Calculations on a two-dimensional crystal of rhombohedral BiI₃ (R3̄) (2L) with LDA yield an effective mass of electrons of 0.39 m0. Calculations on the Al_Ge defect in monoclinic SnGeS₂Se₂ (Pm) (site fraction 1/4) with PBE+D3(BJ) yield a unit cell dimension a of 5.961 Å, a lattice constant b of 3.584 Å, a unit-cell edge length c of 6.281 Å, an average of the 6 shortest interatomic distances from the doping site of 2.520 Å and a per-atom volume change ΔV/V0 of -0.305 %. Calculations on the (100) surface of Ti5VN6 (C2/m) (18.8 Å film) with r2SCAN yield a mean density of states in a window of roughly ±0.2 eV centred on EF of 0.452 states/eV per atom. Calculations on the neutral V_Ta defect in a sheet of TaNbS₂Se₂ (supercell size: 36 atoms) with PBE yield a mean density of states in a window of roughly ±0.4 eV centred on EF of 0.437 states/eV per atom.